DFT results

10^19.42 cm⁻³ P-doped ZnTe from growth at 600 °C and anion share 0.9 was studied in VASP (PBEsol), where its log10 of the free hole concentration p in cm⁻³ equals 19.42, its thermal ionisation energy of the acceptor equals 0.0447 eV, its decimal logarithm of the compensation charge density in cm⁻³ equals 12.43 and its supersaturation Δμ equals 0.147 eV.

Within our DFT code (r2SCAN), 4H-SiC, doped with 10^20.7 cm⁻³ Al, grown at 2200 °C with anion share 1 is found to have a log10 of the free hole concentration p in cm⁻³ of 20.70 and a supersaturation Δμ of 0.0489 eV.

WS2, doped with 10^20.55 cm⁻³ Nb, grown at 1100 °C with anion share 0.85 and 10^−3.5 bar of hydrogen, annealed at 425 °C was studied in VASP (PBEsol) (remark: hydrogen from H2 or its compound with the anion, whichever gives it the lower chemical potential), where its log10 of the free hole concentration p in cm⁻³ equals 20.55, its thermal ionisation energy of the acceptor equals 0.110 eV and its supersaturation Δμ equals -0.315 eV.

Within HSE (33% exact exchange) defect energies in mass action, 10^18 cm⁻³ Na-doped SnSe from growth at 340 °C and anion share 1 is found to have a log10 of the free hole concentration p in cm⁻³ of 18.31 and a supersaturation Δμ of -0.195 eV.

10^20.22 cm⁻³ Na-doped SnS from growth at 370 °C and anion share 1 was studied in our DFT code (r2SCAN), where its log10 of the free hole concentration p in cm⁻³ equals 20.22, its decimal logarithm of the compensation charge density in cm⁻³ equals 14.14 and its supersaturation Δμ equals -0.0117 eV.

Ge, doped with 10^18.78 cm⁻³ Ga, grown at 900 °C was studied in VASP (PBEsol with hybrid band edges), where its log10 of the free hole concentration p in cm⁻³ equals 18.78 and its log₁₀ of the solubility C_sol in cm⁻³ equals 20.67.

Within VASP (PBEsol with hybrid band edges), 10^20.7 cm⁻³ Nb-doped MoS2 from growth at 700 °C and anion share 0.6 is found to have a log10 of the free hole concentration p in cm⁻³ of 20.70, a thermal ionisation energy of the acceptor of 0.177 eV and a supersaturation Δμ of 0.440 eV.

GaP, doped with 10^18.8 cm⁻³ Be, grown at 900 °C with anion share 0.6 was studied in VASP (PBEsol), where its log10 of the free hole concentration p in cm⁻³ equals 18.80, its log₁₀ of the solubility C_sol in cm⁻³ equals 20.15 and its supersaturation Δμ equals -0.638 eV.

C-doped GaAs–10% GaP (doping level 10^17.9 cm⁻³) after growth at 850 °C and anion share 0.7 was studied in our DFT code (r2SCAN), where its log10 of the free hole concentration p in cm⁻³ equals 17.84, its decimal logarithm of the compensation charge density in cm⁻³ equals 14.9 and its supersaturation Δμ equals 1.23 eV.

Within HSE (33% exact exchange) defect energies in mass action, 10^17 cm⁻³ Na-doped CuI from growth at 350 °C and anion share 0.7 is found to have a log10 of the free hole concentration p in cm⁻³ of 19.96, a log₁₀ of the solubility C_sol in cm⁻³ of 14.64 and a supersaturation Δμ of 0.292 eV.

10^20.7 cm⁻³ Zn-doped GaAs from growth at 1000 °C and anion share 0.48 was studied in our DFT code (r2SCAN), where its log10 of the free hole concentration p in cm⁻³ equals 20.70 and its log₁₀ of the solubility C_sol in cm⁻³ equals 20.75.

Within VASP (PBEsol), lithium-doped ZnSe with a dopant concentration of 10^15.5 cm⁻³, annealed at 450 °C after growth at 1000 °C, an anion share of 0.55 and a hydrogen partial pressure of 10^0 bar is found to have a log10 of the free hole concentration p in cm⁻³ of 16.90, a decimal logarithm of the compensation charge density in cm⁻³ of 13.38, a log₁₀ of the solubility C_sol in cm⁻³ of 20.82 and a supersaturation Δμ of -1.45 eV.

Within our DFT code (r2SCAN), Si with 45% Ge, doped with 10^20.22 cm⁻³ Ga, grown at 600 °C is found to have a log10 of the free hole concentration p in cm⁻³ of 20.22, a log₁₀ of the solubility C_sol in cm⁻³ of 20.27 and a supersaturation Δμ of -0.0250 eV.

Within VASP (PBEsol with hybrid band edges), Si grown at 1100 °C and doped with Ga to 10^19.83 cm⁻³ is found to have a log10 of the free hole concentration p in cm⁻³ of 19.83 and a thermal ionisation energy of the acceptor of 0.0431 eV.

Within VASP (PBEsol), GaSe, doped with 10^19.9 cm⁻³ Cd, grown at 900 °C with anion share 1 is found to have a log10 of the free hole concentration p in cm⁻³ of 19.80, a decimal logarithm of the compensation charge density in cm⁻³ of 18.9 and a supersaturation Δμ of 0.549 eV.

Within VASP (PBEsol with hybrid band edges), Na-doped (10^19.6 cm⁻³) SnS alloyed with 50% SnSe and grown at 550 °C with an anion share of 0.9 is found to have a log10 of the free hole concentration p in cm⁻³ of 19.63, a decimal logarithm of the compensation charge density in cm⁻³ of 14.69, a log₁₀ of the solubility C_sol in cm⁻³ of 20.21 and a supersaturation Δμ of -0.232 eV.

10^17.85 cm⁻³ Be-doped GaAs from growth at 800 °C and anion share 0.5 was studied in VASP (PBEsol with hybrid band edges), where its log10 of the free hole concentration p in cm⁻³ equals 17.80, its decimal logarithm of the compensation charge density in cm⁻³ equals 14.22 and its supersaturation Δμ equals -0.925 eV.